First-principles data

- dissociative electron attachment to gas-phase IrH(PF3)2 yielding Ir(PF3)2⁻ + H: ωB97M-V//ωB97X-D3(BJ) (remark: not checked against measurements) 0 K thermochemical threshold energy 0.58 eV
- the gas-phase dissociative electron attachment e⁻ + Zr(NMe2)3 → Zr(NMe2)2⁻ + NMe2: B2GP-PLYP-D3(BJ)//ωB97X-D3(BJ) (remark: not checked against measurements; spin-contaminated) 0 K thermochemical threshold energy 3.69 eV
- Ru(0001) surface reaction Ru(acac)3* → Ru(CH3C(O)CHC(CH2)O)(acac)2* + H*, acac: acetylacetonate: harmonic transition-state theory on RPBE//rev-vdW-DF2 (remark: an adsorbed state has a lower form, perhaps behind a barrier; the reactant is unbound in this method, so this means little) 200 °C forward rate constant, log10(k/s⁻¹) 11.3, 300 °C forward rate constant, log10(k/s⁻¹) 11.6, 400 °C forward rate constant, log10(k/s⁻¹) 11.8
- ZrO2 in the tetragonal P42/nmc phase with 6.25% gallium and 6.25% tantalum substitution on the cation sublattice, relaxed lattice parameters and positions (zero stress), one Zr28Ga2Ta2O64 SQS, no configurational averaging: PBEsol (remark: the same calculation in r2SCAN+rVV10 missed its lab check) relative energy with respect to the ferroelectric Pca2_1 phase 4.4 meV per formula unit
- Si0.5Ge0.5(100)-(2×1), with one H on each dimer atom, after replacing 0.8 H per nm² by I, 1.23 nm² cell: r2SCAN+rVV10 (remark: one random arrangement of the alloy) initial mean Bader charge of surface Ge later bonded to 1 added I 0.24 e, mean net atomic charge (Bader) after modification, surface Ge with 1 added I neighbors 0.17 e, mean length of the intact back bonds to Ge, Si before the modification (surface Ge bonded to 1 I of the added atoms) 2.446 Å, mean length of the intact back bonds to Ge, Si after the modification (surface Ge bonded to 1 I of the added atoms) 2.450 Å
- ligand loss from adsorbed Rh(cyclo[C(CHCH3)CHCHCHCH])(chd) to give Rh(chd)* and cyclo[C(CHCH3)CHCHCHCH]* on Rh(211), chd: 1,3-cyclohexadiene: harmonic transition-state theory on RPBE//rev-vdW-DF2 200 °C forward rate constant, log10(k/s⁻¹) 8.8, 300 °C forward rate constant, log10(k/s⁻¹) 9.4, 400 °C forward rate constant, log10(k/s⁻¹) 9.9, log₁₀(k_−1/s⁻¹), reverse step, per site with θ = 1 for each reacting adsorbate, T = 300 °C 2.7
- unsupported (112) thin film of I41/amd anatase TiO2 with a thickness of 8 metal-atom layers, clean slab: r2SCAN+rVV10 (remark: not checked against measurements) cation layer 1–2 spacing (surface layer = 1, avg. of both sides) 2.282 Å, cation layer 2–3 spacing (surface layer = 1, avg. of both sides) 2.321 Å, cation layer 3–4 spacing (surface layer = 1, avg. of both sides) 2.321 Å, cation layer 4–5 spacing (surface layer = 1, avg. of both sides) 2.323 Å
- reaction C6H6* → cyclo[CCHCHCHCHCH]* + H* on Si-terminated Mo3Si(110): optB88-vdW//rev-vdW-DF2 (remark: the same calculation in rev-vdW-DF2 missed its lab check) reaction barrier measured from the adsorbed reactant 1.09 eV, transition-state energy relative to the gas-phase reactant 0.48 eV
- Al(dmap)Cl2 adsorbed on Al/Ni-terminated NiAl(110), dmap: 1-dimethylamino-2-propoxide: detailed balance with unit sticking on r2SCAN+rVV10//rev-vdW-DF2 (remark: the same calculation in rev-vdW-DF2 missed its lab check on binding energies; an adsorbate has partly split) log10 of the rate constant for desorption in s⁻¹ at 200 °C -1.2, log10 of the rate constant for desorption in s⁻¹ at 300 °C 2.1, log10 of the rate constant for desorption in s⁻¹ at 400 °C 4.4
- intermediate in the aqueous oxidation of the Ge-H bond of Ge(GeH3)F2-H (a cluster model of germanium) by H2O2, 3 further explicit waters, etchant at 1 mol/L, multistep oxidation; at this point: adduct: B3LYP-D4/C-PCM length of the Ge–H bond to the leaving group 1.533 Å, Ge-O bond length (entering group) 1.911 Å, entering group–reaction centre–leaving group bond angle 113 °
- α-BeO, interstitial F: DD-RSH-CAM (remark: a lower state may be missing; a further charge may be stable; this method missed its lab check) highest stable charge q 1 e, lowest stable charge state -1 e
- RuAl [Pm-3m], Mn on Ru's site at the antiphase boundary on (112), R = 1/2[11-1], after in-plane sliding away from the ideal structure: r2SCAN local magnetic moment on Mn in the site adjacent to the fault plane 3.30 Bohr magnetons, m_Mn away from the fault (bulk-like site) 3.38 Bohr magnetons
- SiO2(101) (α-cristobalite, single SiOH: 4.9 nm⁻²), C atom (in a molecule with no bond to the surface; bonded to 3 H and C; one of 8 alike) of intact adsorbed Hf(NEt2)4, coverage 0.61 × 10¹⁴ cm⁻²: r2SCAN ΔSCF on r2SCAN+rVV10 geometries (remark: its lab check passed, but had no case like this; at best metastable, as a reacted form is lower) C 1s core-electron binding energy (CEBE) from the adsorbate-free substrate's vacuum level on a scale anchored to one measured line 290.22 eV
- gas-phase dissociative electron attachment e⁻ + Al(EtCp)Me2 → AlMe2⁻ + EtCp: ωB97M-V//ωB97X-D3(BJ) (remark: not checked against measurements) 0 K thermochemical threshold energy 2.56 eV
- pristine (0001) facet of β-phase Si3N4, surface Si atom (bonded to H and 3 N; 0.2 Å below the adsorbate-free surface's top heavy atom) beside reacted EtSH (split into C2H5S (on N and Si) and H (on Si)), coverage 0.67 × 10¹⁴ cm⁻²: PBEsol ΔSCF on r2SCAN+rVV10 geometries (remark: its lab check passed, but had no case like this; the surface is metastable, as it has a lower form; other products may be lower) Si 2p3/2 core-electron binding energy (CEBE) from the adsorbate-free substrate's vacuum level on a scale anchored to one measured line 107.22 eV, Si 2p3/2 chemical shift referenced to the substrate's own Si 2p3/2 line 0.49 eV
- gas-phase reaction between WOCl4 and CH3 yielding WOCl3 and CH3Cl by abstraction: ωB97M-V//ωB97X-D3(BJ) Eckart tunneling coefficient of the highest-lying transition state at 100 °C 1.1, Eckart tunneling coefficient of the highest-lying transition state at 200 °C 1.1, Eckart tunneling coefficient of the highest-lying transition state at 300 °C 1, Eckart tunneling coefficient of the highest-lying transition state at 400 °C 1
- transition state of the gas-phase ligand exchange Cu(dmap)2 + BH3 → CuH(dmap) + BH2OCH(CH2N(CH3)2)(CH3), doublet path, step 2 of 2; dmap: 1-dimethylamino-2-propoxide: ωB97X-D3(BJ) boron–oxygen distance for the bond that the reaction forms 1.46 Å, Mayer bond order for the boron–oxygen bond established in the course of the reaction 1.01
- an isolated pair of neutral Ti and Hg atoms, lowest electronic state found, head-on collision, by centre-of-mass energy: scalar-relativistic CCSD(T) (remark: not checked against measurements) internuclear separation at closest approach for E = 1 eV 2.428 Å, internuclear separation at closest approach for E = 3 eV 2.082 Å, internuclear separation at closest approach for E = 10 eV 1.744 Å, internuclear separation at closest approach for E = 30 eV 1.441 Å, internuclear separation at closest approach for E = 100 eV 1.128 Å
- SiO2/Si0.5Ge0.5(001) strained to Si, Si dangling bond (backed by two Si and one Ge, a model of the Pb1 centre) near the interface, 1.0 Å into the Si0.5Ge0.5 from interface 1, total charge 0, reaction: Si• + H2 → Si-H + H: LC-ωPBE (remark: one path at one site in one model; the same calculation in HSE06 missed its lab check) EIS − E(DB⁰) − E(H2, gas) 0.12 eV, ETS − E(DB⁰) − E(H2, gas) 1.32 eV, final-state energy, EFS, with the bare neutral dangling bond and H2 in the gas phase as the energy zero 1.12 eV, asymptotic reaction energy (separated reactants to separated products) 1.09 eV
- gas-phase reaction VO(NMe2)3 → VO(NMe2)2 + NMe2: a collision-limit estimate on ωB97M-V//PBE0-D3(BJ) (remark: not checked against measurements; unsure, as CCSD(T) disagrees) upper bound on log10(k∞/s⁻¹) at 200 °C -8.5, upper bound on log10(k∞/s⁻¹) at 300 °C -3.5, upper bound on log10(k∞/s⁻¹) at 400 °C -0.1
- wurtzite Zn0.67Mg0.33O with yttrium substituted on 4.17% of cation sites and a compensating cation-vacancy concentration of 2.08% of cation sites, unstressed single-domain crystal, disorder represented by a single Zn29Mg16Y2O48 quasirandom cell: r2SCAN+rVV10 (remark: not checked against measurements) stiffness matrix element C11 193 GPa, stiffness matrix element C12 119 GPa, stiffness matrix element C13 102 GPa, stiffness matrix element C33 163 GPa, stiffness matrix element C44 43 GPa
- solution-phase equilibrium [VO2(OH)2]⁻ ⇄ [VO3(OH)]²⁻ + H⁺ (solvent: water): PBE0-D3(BJ)/SMD//B3LYP-D4 with 12 explicit outer waters (remark: the same calculation in ωB97M-V/SMD missed its lab check; the method's mean absolute error on like measurements is 2.2 log units) −log₁₀ Ka (T = 25 °C) 7.2
- amorphous In-Ga-Zn-O (In:Ga:Zn = 1:3:6), O atom (of a hydroxyl; neighbours Zn at 2.00 Å (which has 4 O), Zn at 2.12 Å (5 O), Zn at 2.19 Å (5 O); H at 0.990 Å; 0.99 Å from the defect) at interstitial H (charge +1; as a hydroxyl; nearest metals Zn at 2.4 Å, Zn at 2.5 Å, Zn at 2.6 Å, Zn at 2.8 Å and Zn at 2.9 Å): r2SCAN (remark: such values missed their lab check; a learned potential made the glass; includes a lasting rearrangement of the glass) ¹⁷O C_Q -4.41 MHz, electric field gradient asymmetry parameter 0.04
- clean Si(001)-2×1, reaction N (adatom) + Si (top layer) → N (top layer) + Si (adatom) (incorporation of an adatom), 2.36 nm² cell: RPBE//r2SCAN+rVV10 (remark: not checked against measurements) energy of incorporation, negative when favorable -0.38 eV